At the SCAN level, monoclinic Cd2SnGeP2As2 (space group C2) (remark: doubtful: it includes the strain energy of another functional's geometry) shows an energy relative to the composition-weighted average of CdSnPAs and CdGePAs in their I212121 forms of 3.239 meV/atom.